net deposition reaction MoI4 (g) + 4⁄3 SiH3CH3 (g) -> Mo (s) + 4⁄3 SiI3CH3 (g) + 2 H2 (g) by RPBE//rev-vdW-DF2 (remark: this method missed its lab check, putting depositions too far uphill) -> reaction energy from total electronic energies -1.42 eV, reaction Gibbs energy at 200 °C with all gaseous species at partial pressures of 1 bar -1.79 eV, reaction Gibbs energy at 300 °C with all gaseous species at partial pressures of 1 bar -1.85 eV, reaction Gibbs energy at 400 °C with all gaseous species at partial pressures of 1 bar -1.92 eV
reaction Ru(Me-amd)2(CO)2(g) + 2 H2(g) → Ru(s) + 2 CH3CHNCH3(g) + C2H2(g) + 2 CO(g) + 2 NH3(g), Me-amd: N,N'-dimethylacetamidinate by optB88-vdW//rev-vdW-DF2 (remark: this method missed its lab check, putting depositions too far uphill) -> reaction energy from total electronic energies 3.83 eV, reaction Gibbs energy at 200 °C with all gaseous species at partial pressures of 1 bar 0.74 eV, reaction Gibbs energy at 300 °C with all gaseous species at partial pressures of 1 bar 0.10 eV, reaction Gibbs energy at 400 °C with all gaseous species at partial pressures of 1 bar -0.52 eV